Calculations on a neutral vacant In site (Vac_{In}) (site 5 of 5) in scandium indium nitride (ScIn5N6) (space group P3m1) (simulation box of 36 atoms) with DFT-PBEsol yield a net spin moment of the cell of 3 μB and a largest spin moment on one atom of 0.479 μB. Calculations on Cu substituting for Al in MgAl2O4 spinel (space group Fd-3m) (1 in 16) with DFT (r2SCAN) yield a net spin moment of the cell of 1.999 μB and a largest spin moment on one atom of 0.956 μB. With DFT (LDA), we obtain for Pb substituting for Al (Pb_{Al}) in InAlB4N6 (space group P3m1) (site fraction 1/4) (remark: doubtful) a net spin moment of the cell of 0.000 μB and a largest spin moment on one atom of 0.000 μB. With DFT (r2SCAN), we obtain for Si substituting for O (Si_{O}) in delafossite CuInO2 (site fraction 1/26) a net spin moment of the cell of 2 μB and a largest spin moment on one atom of 0.291 μB. Calculations on Ta substituting for Sn (Ta_{Sn}) in stannite-type Cu2ZnSnS4 (site fraction 1/4) with DFT-PBEsol (remark: doubtful: the moment doesn't fit the electron count, so bands are partly filled on this k-mesh) yield a net spin moment of the cell of 0.513 μB and a largest spin moment on one atom of 0.219 μB. Calculations on a neutral vacant Br site (Vac_{Br}) in a sheet of H3OBr (simulation box of 35 atoms) with DFT (r2SCAN) yield a net spin moment of the cell of 1 μB and a largest spin moment on one atom of 0.036 μB. Calculations on Hg substituting for Li (Hg_{Li}) in Li2CrO2F (space group P-3m1) (site fraction 1/8) with LDA+U (remark: not the ground state) yield a net spin moment of the cell of 12.96 μB and a largest spin moment on one atom of 2.980 μB. Calculations on a neutral vacant Te site (Vac_{Te}) (3-fold site) in cesium manganese telluride (CsMnTe2) (space group P-1) (simulation box of 32 atoms) with r2SCAN+rVV10 (remark: doubtful: the moment doesn't fit the electron count, so bands are partly filled on this k-mesh) yield a net spin moment of the cell of 1.399 μB and a largest spin moment on one atom of 4.385 μB.